Simulation summary

We ran PBEsol on Co₄In₅Ni(110) (P4/mmm) (film 4.4 angstroms in thickness) and found that its workfunction is 4.30 eV.
When N₄TiVZr (Cmc2₁) is calculated with HSE06, the N(E) within ~0.4 eV of EF is 0.100 states/eV per atom.
When a (110) film of FeCoAl2 (about 8 Å thick) is calculated with PBEsol, the workfunction is 4.84 eV.
When Bi4Se4ICl3 (Pm) is calculated with r2SCAN, the mean nearest-neighbour (NN) distance of iodine for a coordination number of 2 is 3.227 Å and the mean nearest-neighbour (NN) distance of chlorine for a coordination number of 2 is 2.927 Å.
We ran HSE06 on CuO₆V₂(110) (P1̄) (film 12.8 angstroms in thickness) and found that its calculated bandgap is 3.09 eV.
We ran optPBE-vdW on MoTi₅(001) (P1̄) (film 13.2 angstroms in thickness) and found that its workfunction is 4.38 eV.
When Mo₂Ta₅(001) (C2/m) (film 14.3 angstroms in thickness) is calculated with optB88-vdW, the N(E) within ~0.2 eV of EF is 0.859 states/eV per atom.
When CaLa₂P(112̄0) (R3̄m) (film 4.0 angstroms in thickness) is calculated with HSE06 (remark: doubtful: it includes the strain energy of another functional's geometry), the surface energy γ is 0.78 J/m^2.
When substitutional sulfur on the nitrogen site (S_N) in GaHf₃N₂ (P6₃/mmc) (1 out of 16) is calculated with HSE06, the N(E) within ~0.4 eV of EF is 0.256 states/eV per atom.
We ran HSE12 on C₄NbTa₂V (R3̄m) and found that its calculated bandgap is 0.00 eV.
When AsBiSr(001) (Cmcm) (film 8.7 angstroms in thickness) is calculated with optB88-vdW (remark: doubtful: it includes the strain energy of another functional's geometry), the surface energy γ is 0.41 J/m^2.
We ran HSE06 on Al₂HfPd₈(001) (Immm) (film 18.2 angstroms in thickness) and found that its N(E) within ~0.2 eV of EF is 0.238 states/eV per atom.